Simulation summary

Task: estimate the DFT (PBE) result for Cd4SSe2Te in Pm (remark: doubtful: the gap is so narrow that the bands may be inverted).
Answer: electron effective mass m* 0.06 mₑ

Q: What does PBE+D3(BJ) give for W3MoSe8 in No. 44 (biaxially strained by -1% in the (001) plane) (remark: doubtful)?
A: The electron effective mass m* is 0.45 mₑ.

Task: estimate the DFT (PBEsol) result for TiGeSi2O8 in P3m1 (at 10 GPa) (remark: doubtful).
Answer: electron effective mass m* 4.79 mₑ

Task: estimate the r2SCAN+rVV10 result for SnGe5N8 in No. 166.
Answer: electron effective mass m* 0.19 mₑ

Task: estimate the mBJ result for SrAl2ZrO6 in No. 121.
Answer: electron effective mass m* 1.50 mₑ

Task: estimate the LAK result for ScInAl2N4 in I-4.
Answer: electron effective mass m* 0.32 mₑ

Q: What does DFT-LDA give for In2GaYN4 in Pm (+2% uniaxial strain along [001])?
A: The electron effective mass m* is 0.11 mₑ.

Task: estimate the DFT (PBEsol) result for Zr2SiGeO8 in No. 47 (biaxially strained by -1% in the (010) plane).
Answer: electron effective mass m* 0.47 mₑ